Computed values

The etch step (*Si)3SiCl + H(g) → (*Si)2SiHCl + *Si• (H• breaking the Si-Si back bond) on mono-Cl-terminated Si(111), one Cl per top-layer Si (surface unit cell of 1.15 nm²) was studied in r2SCAN+rVV10 (remark: the saddle may be that of another motion), where its silicon-hydrogen distance in the transition-state geometry, for the bond that forms equals 3.27 Å, its Si-Si distance at the transition state, a bond that the reaction breaks equals 2.34 Å and its minimum possible magnitude of the TS imaginary frequency equals 352 cm⁻¹.